Simulation summary

Formula; Symmetry; Method; Remark; Energy of mixing from In2S2Se and Al2S2Se in the I41md structure [meV/atom]
Al3InS4Se2; Cm; r2SCAN+D4; doubtful: it includes the strain energy of another functional's geometry; -1.180